- ordered Mg0.25Zn0.75S0.5Te0.5 [R3m, #160]: r2SCAN frequency of the lowest Γ-point optical mode (negative values denote imaginary frequencies) 31.39 cm-1